Calculated properties

InS (R3m)
functional: r²SCAN with spin–orbit coupling
intrinsic thermopower at 600 K with a scattering rate proportional to the density of states: -994 μV K⁻¹

pyrite-type CdO₂
functional: r²SCAN with spin–orbit coupling
intrinsic thermopower at 900 K with a scattering rate proportional to the density of states: 64 μV K⁻¹